DFT results

Crystal  Space group  Method  Calculated bandgap [eV]
YInGa2N4  I-4  DD-RSH-CAM  2.70